DFT results

Formula & Space group & Method & Frequency of the lowest Γ-point optical mode (negative values denote imaginary frequencies) [cm^-1] \\
\hline
SrNiGaGe₂ & I4mm & MACE-MPA-0 (machine-learned potential) & 89.42 \\
In₂Al₅Sb₄As₃ & R3m & DFT (PBEsol) & 26.34 \\